According to r2SCAN+rVV10, the etch step (*Si)2SiF2 → the surface without it + SiF2(g) (SiF2 leaving; once the site has reacted with 1 HF) on Si(111) with one H on each top Si atom (1.15 nm² surface cell) (remark: this method missed its lab check on barriers; no saddle was found) has an activation barrier of 3.26 eV.

According to r2SCAN+rVV10, the etch step (*GeH)(*Si)2SiH + HF(g) → (*Si)2SiHF + *GeH2 (HF breaking the Si-Ge dimer bond) on (2×1)-reconstructed Si0.5Ge0.5(100) surface with each dimer atom terminated by one hydrogen atom (attack on the 2.46 Å bond of Si, initial distances to H, Si, Si and Ge of 1.49, 2.35, 2.36 and 2.46 Å respectively, 1.22 nm² slab cell) (remark: this method missed its lab check on barriers; one random arrangement of the alloy) has an activation barrier (from the adsorbed state) of 1.41 eV, a transition-state energy (relative to the separated reactants) of 1.21 eV and a reverse barrier of 2.38 eV.

According to HSE06-D3(BJ)//r2SCAN+rVV10, the reaction O-H* + Ru(PhEt)(Et-chd) → O-Ru(PhEt)(Et-chd·H)* (Ru(PhEt)(Et-chd) = (1-ethyl-1,4-cyclohexadiene)(ethylbenzene)ruthenium) at a full inhibitor layer of acetic acid (bound by AcOH + OH* → C2H3O2* + H2O; 3.4 per nm²), less one molecule per cell, on amorphous SiO2 with 4.1 OH/nm² (1.45 nm² supercell) (remark: not checked against measurements; a spectator ligand has slipped on or left its metal; an unconfirmed saddle; crowded by its periodic images; one patch of a glass that a learned potential made; the slab has a lower form) has an activation barrier (from the adsorbed state) of 1.86 eV.

According to ωB97M-V//r2SCAN+rVV10, the reaction N-SiHCl2* + NH3 → N-SiHCl(NH2)* + HCl (co-reactant's ligand exchange; following N-H* + SiHCl3 → N-SiHCl2* + HCl; the grafted Si is bonded to one NH of the surface) on β-Si3N4 (0001) surface with NH2 and NH densities of 6.0 and 6.0 nm⁻², respectively (1.50 nm² surface cell) (remark: r2SCAN+rVV10 missed its lab check on barriers) has an activation barrier (from the adsorbed state) of 0.54 eV, a transition-state energy (relative to the separated reactants) of 0.17 eV and an overall barrier (largest rise from any state to a later one, desorption included) of 0.82 eV.

According to rev-vdW-DF2//r2SCAN+rVV10, the reaction C3H7O* → C3H6 + O* + H* at a full inhibitor layer of isopropanol (bound by iPrOH → C3H7O* + ½ H2; 3.8 per nm²) on clean (0001) facet of Ru (1.57 nm² supercell) (remark: r2SCAN+rVV10 missed its lab check on layers' densities and losses; the saddle may be that of another motion) has an activation barrier of 1.11 eV.

At the rev-vdW-DF2//r2SCAN+rVV10 level, the reaction NH2* + aniline → NHPh* + NH3 (surface group's replacement) on AlN(10-10) with every surface Al capped by one NH2 and every surface N by one H (0.93 nm² supercell) (remark: not checked against measurements; a lower path may exist) shows an activation barrier (from the adsorbed state) of 1.54 eV, a transition-state energy (relative to the separated reactants) of 0.99 eV and a reverse barrier (from the adsorbed products) of 0.03 eV.

At the HSE06-D3(BJ)//r2SCAN+rVV10 level, the etch step *AlF2 + HCl(g) → *AlF2-Cl + H (on 1 O) (HCl splitting its H-Cl bond) on a-Al2O3 with 7.2 F atoms/nm² (site with one Al initially bonded to two F (1.65, 1.72 Å) and two O (1.79, 1.82 Å), cell area 1.11 nm²) (remark: not checked against measurements; one patch of a glass that a learned potential made; one site of one small amorphous model; the surface is metastable, as it has a lower form) shows an activation barrier (from the adsorbed state) of 0.88 eV, a transition-state energy (relative to the separated reactants) of 0.21 eV and a reverse barrier of 0.44 eV.

At the r2SCAN+rVV10 level, the reaction triazole → C2H3N3* (with its ring open; triazole = 1,2,4-triazole) on clean (110) facet of Mo (1.12 nm² supercell) (remark: this method missed its lab check on barriers) shows an activation barrier (from the adsorbed state) of 0.38 eV and a transition-state energy (relative to the separated reactants) of -2.01 eV.